Calculated properties

| Compound | Symmetry | Case | Functional | Remark | Result |
|---|---|---|---|---|---|
| Σ13 (001) twist grain boundary in fcc Cu | - | - | r²SCAN + Landauer transport | this method missed its lab check | specific resistance 0.112 fΩ m²; average electron reflection coefficient 11.0 %; Landauer conductance per unit cross-sectional area 0.9841 ×10¹⁵ S/m² |
| a-Si₃N₄ surface at coverages of 4.3 nm⁻² for NH₂ and 4.3 nm⁻² for NH | - | etch step (*N)3Si(NH2) + HF(g) → (*N)3SiF + NH3(g) (HF replacing NH2), surface Si with pre-reaction bonds to N of 1.73, 1.73, 1.79 and 1.79 Å, of which the 1.73 Å one breaks, lateral cell area 1.16 nm² | RPBE//r²SCAN+rVV10 | not checked against measurements; one patch of a glass that a learned potential made; one site of one small amorphous model; the surface is metastable, as it has a lower form | pre-reaction adsorption energy (negative = favorable) -0.64 eV |
| amorphous In-Ga-Zn oxide (In:Ga:Zn = 3:1:2) | - | Zn atom (bonded to 4 O; 3.30 Å from the defect) at interstitial H (charge -1; as H on metal; nearest metals Ga at 1.6 Å, Zn at 2.1 Å, In at 3.1 Å, Zn at 3.2 Å and In at 3.3 Å) | DFT-r2SCAN | not checked against measurements; a learned potential made the glass; usually not the lowest form at this charge; includes a lasting rearrangement of the glass; without the cell's charged background, about 0.2 eV higher per unit of positive charge; with the core hole its sign may differ | initial-state zinc 1s core-electron binding energy minus its mean value in the film without defects -0.59 eV; defect-induced initial-state shift in the Zn 1s binding energy of the same atom 0.04 eV |
| 3-layer stack of GaSe in AbbA BccB CbbC stacking | - | atomic planes listed from the bottom, A/B/C for anions and a/b/c for cations | HSE06 on r²SCAN+rVV10 geometries | not checked against measurements | difference in mean electrostatic potential at the atomic sites (layer 2 minus layer 1, counted from the bottom) -8.2 mV; difference in mean electrostatic potential at the atomic sites (layer 3 minus layer 2, counted from the bottom) -8.4 mV |
| HZO | Pc | native O interstitial adjacent to the H interstitial, polar orthorhombic phase, Hf and Zr in alternate (001) planes, charge +1, at a 3-fold site of O, C1 symmetry, local vibrational mode: the 3rd highest of 4, a bend or wag of H across its bond to O | DFT-r2SCAN | - | mode kinetic energy fraction on the defect H 0.90; fraction of the mode's kinetic energy on one O atom 0.97 Å from the defect H atom 0.06 |
| tetragonal (P42/nmc) ZrO2 with Ce on 6.25% of the cation sites | - | clamped to the polar phase's (001) plane at -2% biaxial strain, in its own lowest orientation, one quasi-random Zr30Ce2O64 cell | DFT (LDA) | the same calculation in r2SCAN+rVV10 missed its lab check | one third of the trace of the static dielectric tensor at fixed strain 34.4; static ε^S33 in the film frame, with the fourfold axis in the film plane 41.3; minimum principal static dielectric constant (clamped, constant strain) 22.0; intermediate principal low-frequency dielectric constant at constant strain, ionic plus electronic 39.8; maximum principal static dielectric constant, strain-clamped 41.3 |
| gas-phase reaction HfCl3(NEt2) → HfCl3(NHEt) + C2H4 | - | - | transition-state theory on ωB97M-V//PBE0-D3(BJ) | not checked against measurements | lg(k∞/s⁻¹) at T = 200 °C -22.8; lg(k∞/s⁻¹) at T = 300 °C -16.5; lg(k∞/s⁻¹) at T = 400 °C -12.0 |
| organosilicate glass (SiCOH) with CH3/Si = 1/3 (Si₃₀C₁₀O₅₅H₃₀ model) | - | reaction Si-CH3 + H2 → Si-H + CH4 of one molecule with one Si-CH3 bond, scissile bond of 1.83 Å chosen to give a low-energy product, attacked Si center bearing 3 O and 1 C, departing C bearing 3 H and 1 Si, angled 110°, 111° and 112° from that bond | PBE0-D3(BJ) on r²SCAN+rVV10 geometries | barely checked against measurements; the glass is a bond-switching model; other bonds change too; probably about 0.2 eV too low, to judge by coupled cluster on molecules | transition-state energy relative to the gas-phase molecule and pristine glass 2.77 eV; transition-state energy above the molecule's lowest state beside the bond 2.57 eV |
| α-Al₂O₃ (0001) (hydroxylated, bridging OH: 15.3 nm⁻²) | - | C atom (in a molecule with no bond to the surface; bonded to 3 H and C) of intact adsorbed acetic acid, adsorbate coverage of 0.73 per nm² | PBEsol ΔSCF on r²SCAN+rVV10 geometries | - | C 1s core-electron binding energy (CEBE) from the adsorbate-free substrate's vacuum level on a scale anchored to one measured line 290.36 eV |
| Si(110), with one H on each top Si atom | - | surface Si atom (bonded to 3 Si, and to O of the adsorbate; level with the adsorbate-free surface's top heavy atom) beside reacted acetic acid (turned into C2H5O2 (with H from the slab, on Si)), coverage 0.80 per nm² | HSE06 ΔSCF on r²SCAN+rVV10 geometries | other products may be lower | Si 2p3/2 core-electron binding energy (CEBE) from the adsorbate-free substrate's vacuum level on a scale anchored to one measured line 104.75 eV; XPS chemical shift of Si 2p3/2 from the substrate component 0.79 eV |
| the C54 TiSi2(001) / 4 atomic planes of hcp Ti(0001) / C54 TiSi2(001) junction | - | listed from the bottom up, matched at 7:19:7 surface cells, strained by up to 1.2%, each crystal's close-packed rows turned from the last one's by 11° then 11°, with a the shortest axis and c the longest | PBEsol + Landauer transport | the same calculation in r2SCAN missed its lab check on sharp joins of pure metals; an idealized interface; its magnetic state is unsure; a lower structure may exist | specific resistance 3.65 fΩ m²; average electron reflection coefficient 65.9 %; Landauer conductance per unit cross-sectional area 0.1809 ×10¹⁵ S/m² |
| splitting of surface-bound SiCH₃ into surface-bound CH₃ and one silicon adatom on the nickel/silicon-terminated (111) face of NiSi | - | - | harmonic transition-state theory on RPBE//rev-vdW-DF2 | - | log10(kf/s⁻¹) at 200 °C -1.1; log10(kf/s⁻¹) at 300 °C 1.2; log10(kf/s⁻¹) at 400 °C 2.9; log₁₀(k_−1/s⁻¹), reverse step, per site with θ = 1 for each reacting adsorbate, T = 300 °C -0.7 |
| amorphous SiO2 with 4.1 OH per nm² | - | etch step (*O)3Si(OH) + HF(g) + HF(g) → (*O)3SiF + HF(g) + H2O(g) (HF replacing OH, with a second HF as the proton's relay), at a site where one Si atom starts bonded to O at 1.60, O at 1.63, O at 1.64, O at 1.64 Å, 1.45 nm² cell | r²SCAN+rVV10 | not checked against measurements; one patch of a glass that a learned potential made; one site of one small amorphous model; the surface is metastable, as it has a lower form | initial-state coadsorption energy E_coads for both molecules (negative values indicate binding) -1.30 eV; reaction energy from the separated reactants to the separated products -0.28 eV; ΔE_rxn (separated reactants → adsorbed products, before desorption) -1.69 eV; E_des,total (both gaseous products) 1.41 eV |
| YF₃ (010) | - | ligand transfer F* + BCl3 → Cl* + BFCl2, which hands Cl to a top Y atom (originally bonded to 8 F), 1.66 nm² slab cell | rev-vdW-DF2//r²SCAN+rVV10 | r2SCAN+rVV10 missed its lab check on barriers; a lower path may exist; the saddle may be that of another motion | activation energy from the adsorbed state 0.24 eV; saddle-point energy relative to the separated reactants -0.46 eV; Ea,rev (from the adsorbed products) 0.14 eV; overall barrier including desorption (largest rise from any state to a later one) 0.31 eV |
| the gas-phase ligand exchange MoF5 + Si2H6 → MoHF4 + SiH3SiH2F | - | - | transition-state theory with Eckart tunneling on r²SCAN-D4//ωB97X-D3(BJ) (ωB97X-V for some structures) | not checked against measurements | log10 k at 100 °C (high-pressure limit, k in cm³ molecule⁻¹ s⁻¹) -20.5; log10 k at 200 °C (high-pressure limit, k in cm³ molecule⁻¹ s⁻¹) -19.3; log10 k at 300 °C (high-pressure limit, k in cm³ molecule⁻¹ s⁻¹) -18.4; log10 k at 400 °C (high-pressure limit, k in cm³ molecule⁻¹ s⁻¹) -17.8 |
| β-LiSn | I41/amd | r2SCAN structure | LAK + Boltzmann transport with a constant mean free path | the same calculation in r2SCAN missed its lab check | ordinary RH at 295 K (H ∥ a, low-field limit, negative if electron-like) 5.71 ×10⁻¹⁰ m³/C; weak-field ordinary Hall constant at 295 K for a c-axis field (positive if hole-like) 1.76 ×10⁻¹⁰ m³/C; ordinary Hall effect (OHE) coefficient averaged over orientations at 295 K (weak field, negative for electrons) 4.39 ×10⁻¹⁰ m³/C |
| the aqueous cleavage of the Si-Ge bond of SiF3-GeH3 (a cluster model of SiGe) by OH⁻ | - | 3 further explicit waters, etchant at 1 mol/L, associative path | DLPNO-CCSD(T)/CBS//B3LYP-D4 plus ωB97M-V/SMD solvation | this method missed its lab check | Gibbs free energy of the reactant complex relative to the separated reactants at 25 °C 35.1 kJ mol⁻¹; Gibbs free energy of the first intermediate (adduct) relative to the separated reactants at 25 °C 27.0 kJ mol⁻¹; ΔG(IM2) relative to isolated reactants (adduct, T = 25 °C) -64.3 kJ mol⁻¹; ΔG‡ for Si-Ge bond cleavage via TS3 measured from the separated reactants at 25 °C -17.4 kJ mol⁻¹; free energy of the third intermediate, with the bond cleaved and a new group attached to the centre, with respect to the isolated reactants at 25 °C -36.7 kJ mol⁻¹; Gibbs energy of the fourth intermediate relative to the separated reactants (with the bond broken and a new group on the center, 25 °C) -40.7 kJ/mol |
| IGZO | P2/m | Zn-on-Ga antisite defect adjacent to Si substituting for Ga, Ga and Zn ordered in rows, charge +1, spin 1/2, about C1 symmetry, nucleus: Zn with 5 O at 1.95 to 2.17 Å, part of the defect, 2.15 Å from the atom with the most spin | DD-PBE0 on HSE06 geometries | the isotropic part lacks core polarization | ⁶⁷Zn Fermi contact parameter a -9.59 MHz; axial hyperfine parameter b(⁶⁷Zn) (where A∥ = a + 2b) 0.25 MHz |
| gas-phase reaction Ga(SiH3)3 → Ga(SiH3)2 + SiH3 | - | - | PBE0-D3(BJ) | - | d(Ga-Si) to the leaving ligand in the reactant 2.408 Å; total Wiberg-Mayer bond order to the leaving ligand 0.98; k_rel (relaxed force constant) of the bond undergoing dissociation 130 N/m; QTAIM charge of the leaving ligand in the reactant -0.11 e; electronic dissociation energy to frozen fragments 279 kJ mol⁻¹ |
| gas-phase reaction Ge(CH2SiMe3)Cl3 → GeCl3 + CH2SiMe3 | - | - | ωB97M-V//PBE0-D3(BJ) | - | bond dissociation energy at 298 K (as an enthalpy) 333.5 kJ mol⁻¹; ΔG_rxn at 298 K and 1 bar 273 kJ mol⁻¹; ΔG_rxn at 500 K and 1 bar 230 kJ mol⁻¹; ΔG_rxn at 700 K and 1 bar 187 kJ mol⁻¹ |
| periodic stack of TiO₂ and GeO₂ (110) layers sharing one rutile lattice | - | 3 and 1 cation planes in turn, stress-free, space group Pmmm, the ideal rutile cell's axes a ≤ b | DFT-PBEsol | the same calculation in PBEsol on the r2SCAN+rVV10 structure missed its lab check | high-frequency dielectric constant along a 6.48; b-axis optical permittivity 6.48; optical permittivity ε∞ along c 7.84 |
| amorphous phase of In-Ga-Zn-O with 2:1:1 cation stoichiometry | - | O atom (bonded to 2 In, 1 Ga and 1 Zn; 3.97 Å from the defect) at an O vacancy holding one H (charge -1; as H on metal; the missing O was bonded to 1 In and 2 Ga; nearest metals Ga at 1.9 Å, In at 2.0 Å, Ga at 2.7 Å, Zn at 3.1 Å and Zn at 3.3 Å) | HSE06 on r²SCAN geometries | such values missed their lab check; a learned potential made the glass; it may ionize in a larger cell; metals trap two of the electrons, and in HSE06 such forms are almost never as stable as charge +1 | nuclear quadrupole coupling constant C_Q of ¹⁷O 1.80 MHz |
| balanced reaction Ru(PF₃)₅(g) + 5 N₂O(g) ⟶ Ru(s) + 5 N₂(g) + 5 POF₃(g) | - | - | CCSD(T) with measured sublimation enthalpies | - | reaction enthalpy ΔH at T = 298 K -17.57 eV |
| amorphous HfO₂ with 6.7×10¹⁴ OH/cm² | - | reaction O-H* + Hf(NEtMe)4 → O-Hf(NEtMe)3* + HNEtMe (Hf(NEtMe)4 = tetrakis(ethylmethylamido)hafnium) at a full inhibitor layer of acetylacetone (enol) (bound by Hacac + OH* → C5H7O2* + H2O; 3.3 per nm²), less one molecule per cell,, in-plane cell area 1.19 nm² | rev-vdW-DF2//r²SCAN+rVV10 | not checked against measurements; crowded by its periodic images; one patch of a glass that a learned potential made | activation barrier from the adsorbed state 1.85 eV |
| the gas-phase dissociative electron attachment e⁻ + EtCOMe → CH3C(O)CH2⁻ + CH3 | - | parent molecule: 2-butanone | CCSD(T)//ωB97X-D3(BJ) | not checked against measurements | reaction threshold energy from thermochemistry at 0 K 1.85 eV |
| dissociation of adsorbed SiBr₃Cl into SiBr₂Cl* and Br* on Si-terminated NbSi₂(101̄2) | - | - | r²SCAN+rVV10//rev-vdW-DF2 | the same calculation in rev-vdW-DF2 missed its lab check | activation barrier relative to the adsorbed reactant 0.37 eV; ETS relative to the gas-phase reactant -0.14 eV |
| intermediate in the aqueous cleavage of the In-O bond of InF2(H2O)-OIn(OH)2(H2O) (a cluster model of In2O3) by HF with H3O⁺ | - | 3 further explicit waters, etchant at 1 mol/L, its parts already together, a path on which the metal first binds the new group; at this point: with the bond whole and a new group other than water on the metal | B3LYP-D4/C-PCM | - | In–O(leaving group) distance 2.148 Å |
| gas-phase reaction InH2Et → InH + C2H6 | - | - | transition-state theory on CCSD(T)//PBE0-D3(BJ) | not checked against measurements | lg(k∞/s⁻¹) at T = 200 °C -11.2; lg(k∞/s⁻¹) at T = 300 °C -6.9; lg(k∞/s⁻¹) at T = 400 °C -3.9 |
| reaction of HF with Si(OSiH₃)F₂–OSiH₃ (model compound for SiO₂) that cleaves the Si–O linkage in aqueous solution | - | 2 extra explicit H2O, [etchant] = 1 M, associative pathway | ωB97M-V/C-PCM//B3LYP-D4 | this method missed its lab check | Gibbs free energy of the reactant complex relative to the separated reactants at 25 °C 31.7 kJ mol⁻¹; ΔG at 25 °C from the separated reactants to the first transition state (Si–F bond formation with hydrogen transfer) 53.8 kJ mol⁻¹; Gibbs free energy of the first intermediate (adduct) relative to the separated reactants at 25 °C 52.4 kJ mol⁻¹; ΔG(IM2) relative to isolated reactants (adduct, T = 25 °C) 40.4 kJ mol⁻¹; relative Gibbs energy of the post-reaction complex (25 °C, separated reactants as zero) 60.3 kJ mol⁻¹ |
| amorphous phase of In-Ga-Zn-O with 1:2:1 cation stoichiometry | - | In atom (bonded to 6 O; 3.46 Å from the defect) at an O vacancy holding one H (charge +1; as H on metal; the missing O was bonded to 1 Ga and 3 Zn; nearest metals Zn at 1.7 Å, Zn at 1.9 Å, Zn at 2.1 Å, Ga at 2.7 Å and In at 3.5 Å) | DFT-r2SCAN | not checked against measurements; a learned potential made the glass; without the cell's charged background, about 0.2 eV higher per unit of positive charge; with the core hole its sign may differ | initial-state indium 1s core-electron binding energy minus its mean value in the film without defects -0.47 eV; defect-induced initial-state shift in the In 1s binding energy of the same atom 0.05 eV |
| gaseous NbCl4I | - | - | PBE0-D3(BJ) | - | dipole moment 0.61 D; E(HOMO) -8.10 eV; calculated energy difference between the LUMO and the HOMO 3.81 eV; ZPE 15.9 kJ mol⁻¹; standard molar entropy at 298 K 421 J/(mol K); harmonic frequency of the mode with the highest IR intensity 400 cm⁻¹ |
| exchange reaction WOCl₄(g) + Zn(C₂H₅)₂(g) → WO(C₂H₅)Cl₃(g) + Zn(C₂H₅)Cl(g) | - | - | transition-state theory with Eckart tunneling on PW6B95-D3(BJ)//ωB97X-D3(BJ) (ωB97X-V for some structures) | not checked against measurements; overstated, as the saddle lies below the reactants; another path may be far faster | log10 k at 100 °C (high-pressure limit, k in cm³ molecule⁻¹ s⁻¹) -12.2; log10 k at 200 °C (high-pressure limit, k in cm³ molecule⁻¹ s⁻¹) -12.9; log10 k at 300 °C (high-pressure limit, k in cm³ molecule⁻¹ s⁻¹) -13.3; log10 k at 400 °C (high-pressure limit, k in cm³ molecule⁻¹ s⁻¹) -13.6 |